DFT results

SiH₂ adsorbed on Ru(0001) precovered with 1 ML H in fcc hollows, coverage 0.99 per nm², intact by r2SCAN+rVV10 (remark: a bond of the surface opens) => shortest bond from adsorbate Si to surface Ru 2.35 Å, shortest bond from adsorbate Si to surface H 1.66 Å, largest change in Si–H bond distance upon adsorption -0.032 Å